Computed values

## bare Cu(111), ordered monolayer of the thiol C7H8S (R-SH → RS* + ½ H2, R = benzyl)
optB88-vdW on rev-vdW-DF2 geometries results
remark: this kind of calculation missed its lab check; without the metal adatoms that real thiolates bind
most stable coverage by energy per molecule (among 3.64, 4.55 and 5.21): 4.55 molecules/nm²